First-principles data

Measurements on the (110) surface of GaP (F-43m) find a surface energy of 1.5 J/m² (single crystal, (110) face, indentation bend fracture). At the GGA-PBEsol level, the 3C-GaP(110) surface (film 7.8 angstroms in thickness) (remark: doubtful: it includes the strain energy of another functional's geometry) shows a surface energy of 0.87 J/m².